crystal, case, theory, remark, adsorption energy (negative if bound) [eV]
"3-hexyne adsorbed on Ru(0001), with a full layer of H in fcc hollows", 0.99 intact molecules per nm², r2SCAN+rVV10, "not checked against measurements; at best metastable, as a reacted form is lower in r2SCAN+rVV10; a bond of the surface opens", -1.42
AlMe2Cl adsorbed on amorphous HfO2 with 6.7 OH per nm², 0.84 intact molecules per nm², rev-vdW-DF2//r2SCAN+rVV10, "not checked against measurements; one small patch, and a learned potential made the glass; counts from the monomer, though the vapour can be largely dimers", -1.88